DFT results

Formula, Method, Remark, Result
Co adatom on a freestanding 2H-WSe₂ monolayer, rev-vdW-DF2, not checked against measurements, E_f (q = 0) vs. hcp Co 3.09 eV
substrate-free 1L 2H-WS₂ containing an intralayer B interstitial, HSE06, the same atoms are lower as another defect; not checked against measurements, neutral-defect formation energy with μ_B from α-B 4.28 eV